{"compound": "TaWSe2Te2", "space_group": "P3m1", "system": "As substituting for Se (site 2 of 4), 1 in 12", "method": "r²SCAN+rVV10", "cell length a [angstrom]": 3.497, "lattice parameter c [angstrom]": 27.10, "average of the 3 shortest interatomic distances from the doping site [angstrom]": 2.565, "ΔV_atom/V_atom [%]": -0.062}